r2SCAN+rVV10 run on a 5-atom Al cluster on bare InP(110), lowest flat-lying form (remark: may include a change of the surface itself; the flat form isn't level) finished: minimum Al-Al interatomic distance in the cluster = 2.55 angstrom, shortest adsorbate–P(surface) distance = 2.40 angstrom, sum of the Hirshfeld spin moments of the cluster atoms = 0.3 Bohr magnetons, adhesion energy relative to the free cluster frozen in its supported geometry (positive = bound) = 8.50 eV
r2SCAN+rVV10 run on Al_2 cluster supported on a WSe2 monolayer, lowest flat-lying form finished: minimum Al-Al interatomic distance in the cluster = 2.70 angstrom, shortest adsorbate–Se(surface) distance = 2.58 angstrom, cluster net charge from Bader analysis = 0.65 e, sum of the Hirshfeld spin moments of the cluster atoms = 1.3 Bohr magnetons, adhesion energy relative to the free cluster frozen in its supported geometry (positive = bound) = 1.20 eV
r2SCAN+rVV10 run on 5-atom Al cluster on the TiN(111) surface terminated with a monolayer of O substituting for the next N layer, lowest flat-lying form (remark: an idealized termination; the flat form isn't level) finished: minimum Al-Al interatomic distance in the cluster = 2.54 angstrom, shortest adsorbate–O(surface) distance = 1.82 angstrom, sum of the Hirshfeld spin moments of the cluster atoms = 0.0 Bohr magnetons, adhesion energy relative to the free cluster frozen in its supported geometry (positive = bound) = 10.35 eV
RPBE run on adsorbed Al cluster of size n = 4 on Co(0001), lowest heaped or upright form finished: minimum Al-Al interatomic distance in the cluster = 2.63 angstrom, shortest adsorbate–Co(surface) distance = 2.36 angstrom, cluster net charge from Bader analysis = 2.32 e, sum of the Hirshfeld spin moments of the cluster atoms = 0.1 Bohr magnetons, adhesion energy relative to the free cluster frozen in its supported geometry (positive = bound) = 7.46 eV
r2SCAN+rVV10 run on adsorbed Al cluster of size n = 2 on Ag(111), lowest flat-lying form finished: minimum Al-Al interatomic distance in the cluster = 2.64 angstrom, shortest adsorbate–Ag(surface) distance = 2.60 angstrom, cluster net charge from Bader analysis = 1.27 e, sum of the Hirshfeld spin moments of the cluster atoms = 0.0 Bohr magnetons, adhesion energy relative to the free cluster frozen in its supported geometry (positive = bound) = 4.31 eV